DFT results

When S on O's site in InGaZnO4 [P2/m] (with its cations ordered, on the O site with 2 Ga + 2 Zn neighbours at a mean 1.99 Å, net spin 1 μB at charge +3 and 0 μB at charge +2, in a metastable form at charge +3) is calculated with HISS (remark: one charge is never the lowest (negative U); an unsure charge correction; such barriers missed their lab check, and real ones can be far lower), the height of the crossing point above the initial-state minimum in the configuration coordinate diagram, electron capture at q = +3 is 1.85 eV, the Marcus electron-capture barrier, q = +3 is 1.39 eV, the classical barrier for hole capture at charge state +2 (configuration-coordinate diagram) is 0.07 eV and the nonradiative hole capture barrier in the Marcus approximation, charge state +2 before capture is 0.07 eV.

We ran optB88-vdW//rev-vdW-DF2 on the reaction HCl* → Cl* + H* on Si-terminated NiSi2(111) (remark: the same calculation in rev-vdW-DF2 missed its lab check) and found that its forward activation barrier from the adsorbed reactant is 0.25 eV and its E<sub>a</sub>,app (from the gas-phase reactant) is 0.03 eV.

We ran B3LYP-D4/C-PCM on the second activated complex formed as water breaks the Si–N bond of Si(OH)<sub>3</sub>-NH<sub>2</sub> (a cluster mimicking silicon nitride) with the help of H<sub>2</sub>SO<sub>4</sub> in an aqueous medium (3 further explicit waters, etchant at 1 mol/L, its parts already together, associative path; at this point: H transfer) and found that its Si–N_LG distance (LG: leaving group) is 1.957 Å and its absolute value of the imaginary frequency is 521 cm^-1.

We ran HSE06 (partly with r²SCAN force constants) + T-matrix and Boltzmann transport on boron on the aluminum site in aluminium nitride (electrically neutral, 1x10^20 defects/cc) (remark: the same calculation in r2SCAN missed its lab check) and found that its κ<sub>lat</sub> perpendicular to c at 300 K is 265 W/m-K and its c-axis lattice thermal conductivity κ<sub>L</sub> at 300 K is 243 W/m-K.

We ran r²SCAN on substitutional Rh on the Ru site in amorphous Ru<sub>50</sub>Zr<sub>50</sub> (avg. over sites) (remark: not checked against measurements; a learned potential made the glass; sites were chosen for an easy hop of the host's atom) and found that its solute–vacancy binding energy for an adjacent Ru vacancy (positive = attraction) is -0.01 eV and its migration barrier into a neighboring Ru vacancy is 0.92 eV.

When a single K atom on free-standing graphene with a divacancy, 4 rim atoms replaced by N and O in turn is calculated with RPBE on r²SCAN+rVV10 geometries (remark: not checked against measurements; the top is a crossing of two electronic states), the barrier to cross the sheet from its landing position is 3.99 eV.

We ran r²SCAN+rVV10 on the reaction Si-O + HBr → Si-Br + H-O of one molecule with one Si-O bond in p-OSG (SiCOH) with 2 CH3 per 3 Si (cell composition Si<sub>27</sub>C<sub>18</sub>O<sub>45</sub>H<sub>54</sub>) (at one Si–O–Si linkage of 128°, 1.64 Å breaking bond selected for a low-energy saddle point, target Si bonded to 3 O and 1 C, leaving O to 2 Si) (remark: this method missed its lab check on reaction energies; the glass is a bond-switching model) and found that its ΔE<sub>rxn</sub> (vs. free molecule + empty glass, negative = favourable) is -0.17 eV.

When an O atom (neighbours Ga at 1.92 Å (which has 4 O), Zn at 1.99 Å (4 O), Ga at 2.06 Å (3 O), In at 2.39 Å (6 O); 3.6 Å from the defect) at an O vacancy (charge 0; the missing O was bonded to 3 Ga; nearest metals Ga at 1.6 Å, Ga at 1.8 Å, Ga at 2.4 Å, Zn at 2.7 Å and Ga at 3.5 Å) in non-crystalline In–Ga–Zn oxide with [In]:[Ga]:[Zn] = 1:2:1 (broadened by 1 eV, energy scale aligned to the experimental peak of ZnO) is calculated with r²SCAN with half a core hole (remark: not checked against measurements; a learned potential made the glass), the maximum cross-section σ<sub>max</sub> of the 1st of 2 O K-edge absorption peaks is 1.41 Mb and the peak absorption cross section at the oxygen K edge (2nd peak out of 2) is 1.21 Mb.

We ran ωB97M-V//ωB97X-D3(BJ) on the gas-phase dissociative ionization e⁻ + Zr(NCO)(OMe)3 → Zr(OMe)3⁺ + NCO + 2 e⁻ (remark: not checked against measurements) and found that its 0 K thermochemical threshold energy is 11.10 eV.

When aluminum in an interstitial position in germanium (q = +1, defect density 1×10²⁰ cm⁻³, without phonon-carrier scattering) is calculated with HSE06 (partly with r²SCAN force constants) + T-matrix and Boltzmann transport (remark: the same calculation in r2SCAN missed its lab check on dopants that give free carriers; from a small supercell, whose images affect the defect strongly), the phonon thermal conductivity at 200 K is 66.6 W/m-K, the phonon thermal conductivity at 400 K is 35.1 W/m-K and the phonon thermal conductivity at 600 K is 24.2 W/m-K.

When 0.25 ML Cu/fcc Cu(111) with random lattice-site occupation (sample-averaged (N = 2), 89 Å² surface area per cell) is calculated with PBEsol + Boltzmann transport (remark: the same calculation in r2SCAN missed its lab check), the complement of the specularity parameter, 1 - p (0 for specular scattering) is 0.534 and the thickness-normalized surface resistivity contribution, Δρ·t per surface, thick film is 6.17 μΩ cm nm.

We ran PBEsol on rescaled r²SCAN geometries on a free-standing (110) nanofilm (thickness 1.88 nm) of cobalt disilicide [Fm-3m] (10 monolayers) (remark: this method missed its lab check on elements' work functions) and found that its electron work function is 4.95 eV.

We ran harmonic transition-state theory on RPBE//rev-vdW-DF2 on the reaction CH3C(CH2)2NH2* → CH3C(CH)(CH2)NH2* + H* on Mo/N-terminated β-Mo2N(001) and found that its log10 of the forward rate constant in s⁻¹ at 200 °C is 6.5, its log10 of the forward rate constant in s⁻¹ at 300 °C is 7.7, its log10 of the forward rate constant in s⁻¹ at 400 °C is 8.5 and its log₁₀(k_−1/s⁻¹), reverse step, per site with θ = 1 for each reacting adsorbate, T = 300 °C is 7.3.

We ran HSE on O vacancy with 2 added F atoms near the amorphous Al<sub>2</sub>O<sub>3</sub>/amorphous InGaZn<sub>4</sub>O<sub>7</sub> interface (within non-crystalline InGaZn<sub>4</sub>O<sub>7</sub>, 1.0 Å from interface no. 1) (remark: one site in one model; a lower structure may be missing; not checked against measurements) and found that its E<sub>b</sub> relative to 2 free F atoms (positive if bound), E<sub>F</sub> at the VBM of a-InGaZn<sub>4</sub>O<sub>7</sub> is 4.14 eV, its E<sub>B</sub> (positive = exothermic binding) from 2 atomic F, midgap E<sub>F</sub> in a-InGaZn<sub>4</sub>O<sub>7</sub> is 6.61 eV and its E<sub>bind</sub>(2 F) referenced to free atoms, positive for binding, at E<sub>F</sub> = E<sub>C</sub> of a-InGaZn<sub>4</sub>O<sub>7</sub> is 9.08 eV.

When La- and Ta-codoped o-ZrO<sub>2</sub> (Pca2₁), La at 6.25% and Ta at 6.25% of the cation sublattice (fully relaxed, one Zr<sub>28</sub>La<sub>2</sub>Ta<sub>2</sub>O<sub>64</sub> SQS, uniform switching through the tetragonal P4_2/nmc structure) is calculated with HSE06 on r²SCAN+rVV10 geometries, the computed band gap (at the transition state) is 5.41 eV.

When Sc- and Nb-codoped o-Hf<sub>0.5</sub>Zr<sub>0.5</sub>O<sub>2</sub> (Pca2₁), Sc at 12.5% and Nb at 12.5% of the cation sublattice (zero stress, single Hf<sub>12</sub>Zr<sub>12</sub>Sc<sub>4</sub>Nb<sub>4</sub>O<sub>64</sub> SQS cell, homogeneous polarization switching with polar and spacer layers interchanged) is calculated with r²SCAN (remark: the same calculation in r2SCAN+rVV10 missed its lab check; another path to the same state is lower; real films switch at far lower fields), the intrinsic E<sub>c</sub> from the steepest slope of the path (forward) is 15.2 MV/cm and the homogeneous-switching coercive field from the path's steepest slope, backward is 12.1 MV/cm.

We ran rev-vdW-DF2 on the step in which adsorbed N<sub>2</sub>H<sub>4</sub> and adsorbed O react to give adsorbed NH<sub>2</sub>NH and adsorbed OH on Ru(10-15) (remark: not checked against measurements) and found that its ΔE of reaction with adsorbates at infinite separation is -0.16 eV.

When the gas-phase dissociative electron attachment e⁻ + LaCl3(OH2) → LaCl2(OH2) + Cl⁻ is calculated with r²SCAN-D4//ωB97X-D3(BJ) (remark: not checked against measurements), the 0 K thermochemical threshold energy is 1.88 eV.

When an isolated neutral K–Zn atom pair (zero of energy at infinitely separated atoms, lowest electronic state obtained) is calculated with scalar-relativistic PBE0 (remark: not checked against measurements), the two-body interaction energy at 1.1 Å separation is 57.66 eV, the two-body interaction energy at 1.2 Å separation is 39.11 eV, the two-body interaction energy at 1.3 Å separation is 26.90 eV, the two-body interaction energy at 1.4 Å separation is 18.87 eV, the two-body interaction energy at 1.5 Å separation is 13.56 eV and the two-body interaction energy at 1.6 Å separation is 9.998 eV.

When the surface reaction AlFI* → AlF* + I* on the Al-terminated γ-TiAl(110) surface is calculated with harmonic transition-state theory on rev-vdW-DF2 (remark: this method missed its lab check on barriers), the log10 of the forward rate constant in s⁻¹ at 200 °C is 10.0, the log10 of the forward rate constant in s⁻¹ at 300 °C is 10.5, the log10 of the forward rate constant in s⁻¹ at 400 °C is 10.9 and the log₁₀(k_−1/s⁻¹), reverse step, per site with θ = 1 for each reacting adsorbate, T = 300 °C is 12.0.

We ran PW6B95-D3(BJ)//ωB97X-D3(BJ) on a reaction intermediate of WBr5 + BH3 → WHBr4 + BH2Br (ligand exchange, gas phase) (doublet, with both the old and the new bonds) (remark: not checked against measurements; strong spin-orbit coupling is left out) and found that its H<sub>rel</sub> (298 K, separated reactants as zero) is -90.1 kJ/mol.

We ran RPBE//rev-vdW-DF2 on the NH<sub>2</sub> overlayer on ZrSi<sub>2</sub>(021) (Si termination, c < a < b) (slab area 0.92 × 10⁻¹⁴ cm² per cell) (remark: not checked against measurements) and found that its adsorbate formation energy averaged over the layer, 1.1 nm⁻², with chemical potentials set by NH<sub>3</sub>(g) and H<sub>2</sub>(g) is -0.99 eV, its adsorbate formation energy averaged over the layer, 4.4 nm⁻², with chemical potentials set by NH<sub>3</sub>(g) and H<sub>2</sub>(g) is -0.53 eV and its adsorbate formation energy averaged over the layer, 6.6 nm⁻², with chemical potentials set by NH<sub>3</sub>(g) and H<sub>2</sub>(g) is -0.34 eV.

When a MeCp adlayer on the Rh(211) surface (slab area 1.78 × 10⁻¹⁴ cm² per cell) is calculated with optB88-vdW//rev-vdW-DF2 (remark: not checked against measurements), the adsorbate formation energy averaged over the layer, 0.6 nm⁻², with chemical potentials set by CH<sub>4</sub>(g) and H<sub>2</sub>(g) is 3.95 eV, the adsorbate formation energy averaged over the layer, 1.1 nm⁻², with chemical potentials set by CH<sub>4</sub>(g) and H<sub>2</sub>(g) is 3.97 eV, the adsorbate formation energy averaged over the layer, 1.7 nm⁻², with chemical potentials set by CH<sub>4</sub>(g) and H<sub>2</sub>(g) is 4.07 eV, the adsorbate formation energy averaged over the layer, 2.2 nm⁻², with chemical potentials set by CH<sub>4</sub>(g) and H<sub>2</sub>(g) is 4.12 eV, the adsorbate formation energy averaged over the layer, 2.8 nm⁻², with chemical potentials set by CH<sub>4</sub>(g) and H<sub>2</sub>(g) is 4.47 eV and the adsorbate formation energy averaged over the layer, 3.4 nm⁻², with chemical potentials set by CH<sub>4</sub>(g) and H<sub>2</sub>(g) is 4.86 eV.

When the reaction [C6H5N]H* + Mo(NtBu)2(NMe2)2 → [C6H5N]Mo(NtBu)2(NMe2)* + HNMe2 (Mo(NtBu)2(NMe2)2 = bis(tert-butylimido)bis(dimethylamido)molybdenum) at a full inhibitor layer of aniline (bound by aniline → C6H6N* + ½ H2; 2.0 per nm²) on bare W(110) (1.48 nm² cell, gas at 10 Pa) is calculated with transition-state theory on rev-vdW-DF2//r²SCAN+rVV10 (remark: not checked against measurements; from a constrained structure, not a true saddle; with estimated vibrations), the log10(r<sub>net</sub> / s⁻¹) per site at 150 °C, competing reactions neglected is 1.2, the log10(r<sub>net</sub> / s⁻¹) per site at 250 °C, competing reactions neglected is -0.3 and the log10(r<sub>net</sub> / s⁻¹) per site at 350 °C, competing reactions neglected is -1.3.

We ran HSE06 (partly with r²SCAN force constants) + T-matrix and Boltzmann transport on In on Si's site in 4H-SiC [P63mc] (4H polytype, hexagonal (h) Si site, charge -1, no free-carrier scattering, 1e20 defects/cm³) (remark: the same calculation in r2SCAN missed its lab check on dopants that give free carriers; from a small supercell, whose images affect the defect strongly) and found that its average phonon-defect scattering rate at 2 THz due to the mass difference only is 0.87 ns⁻¹, its average phonon-defect scattering rate at 3 THz due to the mass difference only is 6.6 ns⁻¹, its average phonon-defect scattering rate at 4 THz due to the mass difference only is 44 ns⁻¹, its average phonon-defect scattering rate at 6 THz due to the mass difference only is 350 ns⁻¹, its average phonon-defect scattering rate at 8 THz due to the mass difference only is 81 ns⁻¹ and its average phonon-defect scattering rate at 12 THz due to the mass difference only is 65 ns⁻¹.

When a pair made of fluorine on the oxygen site and a tin vacancy in rutile stannic oxide [P4<sub>2</sub>/mnm] (charge -2, spin 1/2, about C1 symmetry, nucleus: F with 2 Sn at 2.05 to 2.07 Å, part of the defect, 4.54 Å from the atom with the most spin) is calculated with r²SCAN on HSE06 geometries, the site spin magnetisation (Voronoi-cell integration) is 0.000 electrons.

When an O atom (neighbours Ga at 1.84 Å (which has 5 O), In at 2.08 Å (6 O), In at 2.25 Å (6 O); 2.83 Å from the defect) at interstitial H (charge 0; as H on metal; nearest metals In at 2.1 Å, Ga at 2.7 Å, In at 2.8 Å, In at 3.2 Å and Ga at 3.2 Å) in amorphous indium-gallium oxide (2:1 In:Ga) is calculated with HSE06 on r²SCAN geometries (remark: a learned potential made the glass; the structure isn't a minimum in HSE06; this form is never the stable one in HSE06), the s-orbital spin population in the atom's PAW sphere is 0.002 electrons and the p-orbital spin population in the atom's PAW sphere is 0.033 electrons.

We ran RPBE ΔSCF on r²SCAN+rVV10 geometries on a C atom (in C6H14NSi; bonded to 3 H and C; one of 4 alike) of reacted SiH3(NiPr2) (split into C6H14NSi (on Ir and O), 2 × H (on Ir) and OH (with O from the slab, with no bond to the surface)) on Ir(111) with a quarter monolayer of O adsorbed at fcc hollows in a (2×2) pattern (surface coverage 0.98 nm⁻²) (remark: its lab check passed, but had no case like this; other products may be lower) and found that its BE(C 1s) relative to the Fermi edge with single-line experimental calibration is 283.82 eV.

When the reaction Hf-O + H2 → Hf-H + H-O of one molecule with one Hf-O bond in amorphous HfO2 (at one 2 Å bond picked as typical, with the attacked Hf bonded to 5 O, and the leaving O to 4 Hf at angles of 102°, 108° and 123° to the bond, in the product) is calculated with r²SCAN+rVV10 (remark: a learned potential made the glass; other bonds change too; the attacked bond doesn't fully break), the distance of the departing oxygen atom from the attacked hafnium atom is 2.11 Å, the r(Hf_attacked–H_mol) for the molecule's attacking atom is 1.91 Å, the distance of the transferred hydrogen from the incoming molecule's attacking hydrogen is 3.21 Å and the distance between the leaving-group oxygen and the transferring hydrogen is 1.01 Å.

We ran r²SCAN on a pair made of carbon in an interstitial position and oxygen in an interstitial position in elemental silicon (M<sub>tot</sub> = 1 μ_B at q = +1, M<sub>tot</sub> = 0 μ_B at q = 0) (remark: this method missed its lab check) and found that its ε(0/+) − E<sub>v</sub> is 0.18 eV and its donor ionization energy (0/+) is 0.60 eV.

We ran detailed balance with unit sticking on r²SCAN+rVV10//rev-vdW-DF2 on cyclo[CH2CH2CH2CH2CHCH] adsorbed on Mo(321) (remark: the same calculation in rev-vdW-DF2 missed its lab check on binding energies) and found that its log10 of the thermal desorption rate constant k<sub>des</sub> in s⁻¹ at 200 °C is -6.1, its log10 of the thermal desorption rate constant k<sub>des</sub> in s⁻¹ at 300 °C is -2.0 and its log10 of the thermal desorption rate constant k<sub>des</sub> in s⁻¹ at 400 °C is 0.9.

We ran HSE on a pair made of nitrogen on the oxygen site and hydrogen in an interstitial position in rutile germanium oxide (charge +1, spin 1/2, about Cs symmetry, nucleus: Ge with 5 O at 1.82 to 2.05 Å and 1 N at 1.90 Å, 1.9 Å from the atom with the most spin, mean of 2 alike) (remark: the isotropic part lacks core polarization) and found that its a<sub>iso</sub>(⁷³Ge) is 21.5 MHz and its ⁷³Ge anisotropic hf coupling A<sub>aniso</sub> (A∥ = A<sub>iso</sub> + 2A_aniso) is 0.48 MHz.